{"compound": "LaAlO3(112) surface", "space_group": "I4/mcm, tetragonal", "method": "r²SCAN", "surface energy [J m⁻²]": 1.7}
{"compound": "InP(331) surface", "measured": "InP (F-43m): surface energy = 0.86 J/m² ((110) face, fracture surface energy)", "method": "r²SCAN", "remark": "may be polar", "surface energy [J m⁻²]": 1.0}
{"compound": "Ca2Ta2O7(110) surface", "space_group": "Imma, orthorhombic", "method": "r²SCAN", "remark": "may be polar", "surface energy [J m⁻²]": 1.4}
{"compound": "PbSb2O6-type SrSb2O6(0001) surface", "space_group": "P-31m, trigonal", "method": "r²SCAN", "surface energy [J m⁻²]": 0.9}
{"compound": "AcOF(211) surface", "space_group": "F-43m, cubic", "method": "r²SCAN", "surface energy [J m⁻²]": 1.0}
{"compound": "YZnSn", "space_group": "P63/mmc", "system": "(0001) surface", "method": "GGA-PBEsol", "surface energy [J m⁻²]": 1.3}
{"compound": "ordered Sn0.5Ge0.5S(10-1) surface", "space_group": "P2_1, monoclinic", "method": "r2SCAN+rVV10", "surface energy [J m⁻²]": 0.4}
{"compound": "Ta2V3Si(21-30) surface", "space_group": "P6_3/mmc, hexagonal", "method": "r²SCAN", "surface energy [J m⁻²]": 2.8}
{"compound": "Cs3H2I(01-11) surface", "space_group": "P-3m1, trigonal", "method": "r2SCAN+rVV10", "surface energy [J m⁻²]": 0.2}
{"compound": "ZnGa2Te2Se2(100) surface", "space_group": "C2, monoclinic", "method": "r2SCAN+rVV10", "surface energy [J m⁻²]": 0.6}
{"compound": "SrLa2Mn3Sn3(001) surface", "space_group": "P4/nmm, tetragonal", "method": "r²SCAN", "surface energy [J m⁻²]": 0.4}
{"compound": "zinc-blende CuCl", "space_group": "F-43m", "system": "(211) surface", "method": "r2SCAN+rVV10", "surface energy [J m⁻²]": 0.2}